PBE+D3(BJ) gives TlInNP (space group R3m) (at 1.5 GPa) a density of states at the Fermi level of 0.191 states/eV per atom. r2SCAN predicts that ScCu2GaO4 (space group P-3m1) (+3% biaxial strain in the (0001) plane, other dimensions held) (remark: without LO-TO splitting) has an ω_max(Γ) of 714 1/cm. LDA gives VO2 (space group Fm-3m) a density of electronic states g(E) within roughly 0.2 eV on either side of the Fermi level of 0.635 states/eV per atom, a mean carrier speed at the Fermi energy of 1.509 10⁵ m/s, a spin polarisation of the electronic states near the Fermi level of 99.99 %, a Voigt–Reuss–Hill shear modulus of 119.8 GPa, a Young's modulus (Voigt–Reuss–Hill average) of 317.9 GPa and an elastic stiffness constant C11 of 637.6 GPa. PET-MAD-S 1.6 (machine-learned potential) predicts that TiNbCN (space group Cm) (+1.5% biaxial strain in the (001) plane) has an energy difference ΔE with respect to the unstrained lattice of 6.569 meV per atom and a ⟨σ∥⟩ (tension positive) of 6.626 GPa. MS2 predicts that L11 CuPt (space group R-3m) (remark: doubtful) has a density of electronic states g(E) within roughly 0.2 eV on either side of the Fermi level of 0.423 states/eV per atom. PBEsol predicts that ordered Mg0.5Zn0.5O (space group R-3m) has a cell volume per atom of 9.5 A^3/atom. PBEsol predicts that PdNi6Cu2Sn3 (space group P-3m1) (-4.5% biaxial strain parallel to (0001), zero out-of-plane strain) has a calculated energy gap of 0.00 eV. PBE gives ordered PbSe0.25Te0.75 (space group P4/mmm) an elastic stiffness constant C44 of 15.33 GPa, a Voigt-Reuss-Hill Poisson ratio ν_VRH of 0.242, a polycrystalline longitudinal sound velocity of 3.111 km s⁻¹, a polycrystalline transverse sound velocity of 1.816 km s⁻¹ and a ΘD (elastic) of 184.3 K. GW (G0W0 from PBE) gives ordered ZnS0.25Se0.5Te0.25 (space group P3m1) (under biaxial strain of +1.6% in the (0001) plane) a calculated direct band gap of 1.237 eV. r2SCAN predicts that Ba2AgO6I (space group Fm-3m) (remark: doubtful: it includes the strain energy of another functional's geometry) has a formation enthalpy of -1.72 eV atom⁻¹. PBE gives Y3Si6N11 (space group P4bm) (-2% strain applied along the [001] axis) a mean transverse normal strain of 0.288 %. CHGNet 0.3.0 (machine-learned potential) predicts that Ca (space group P63/mmc) has a lowest q = 0 optical phonon frequency ν_opt (minus sign if imaginary) of 38.02 1/cm. r2SCAN predicts that ZrNbIr2 (space group Pm) (in the ZrNbNi2 lattice) has a density of electronic states g(E) within roughly 0.2 eV on either side of the Fermi level of 0.548 states/eV per atom and a mean carrier speed at the Fermi energy of 4.739 10⁵ m/s. PBE+D3(BJ) gives ordered Al0.5In0.5CuO2 (space group P-3m1) (-2.4% biaxial strain parallel to (0001), zero out-of-plane strain) an energy difference ΔE with respect to the unstrained lattice of 12.09 meV per atom and a ⟨σ∥⟩ (tension positive) of -7.084 GPa. PET-OMat-S (machine-learned potential) gives Sr2MnFeO6 (space group P4/mmm) a cell volume per atom of 11.8 A^3/atom. SevenNet-0 (machine-learned potential) predicts that Hf2TiCN2 (space group Imm2) (+2.25% biaxial strain in the (001) plane, other dimensions held) has an energy difference ΔE with respect to the unstrained lattice of 20.56 meV per atom and a ⟨σ∥⟩ (tension positive) of 12.31 GPa. MS2 predicts that NiAs-type CrTe has a net magnetic moment μ of 1.83 μB/atom. In the lab, CrTe (P63/mmc) shows a saturation moment per atom of 1.2 μB. r2SCAN gives cubic HfO2 (at 9 GPa) a calculated energy gap of 4.45 eV. In experiments on HfO2 (monoclinic, P21/c) at ambient pressure, the band gap is 5.8 eV. r2SCAN predicts that ordered W0.5Mo0.5P1.5As0.5 (space group Cm) has a density of electronic states g(E) within roughly 0.2 eV on either side of the Fermi level of 0.165 states/eV per atom. PBE gives PdNiSi2 (space group Pmn21) (+2% uniaxial strain along [001]) a cell volume per atom of 13.9 A^3/atom. PBE predicts that a sheet of Sb2Te3 (+1.5% biaxial strain in its plane) has an EA of 4.67 eV. LDA gives Mn4Ni3Pd (space group Im-3m) (under biaxial strain of +1% in the (111) plane) a lattice parameter a of 5.746 Å, a mass density of 8.794 g/cm3, a nearest-neighbor distance averaged over all atoms of 2.463 Å, a shortest bond length from Ni to its first coordination sphere of 2.463 Å, a longest Ni–X distance (X = first-shell neighbor) of 2.496 Å and a strain perpendicular to the (111) plane of -0.495 %. MACE-MPA-0 (machine-learned potential) gives Sc3AlO6 (space group R3) an incompressibility of 178 GPa. PBE gives ordered Ge0.5Si0.5O2 (space group Cmmm) (under biaxial strain of +0.8% in the (001) plane) a lowest q = 0 optical phonon frequency ν_opt (minus sign if imaginary) of 185.3 1/cm.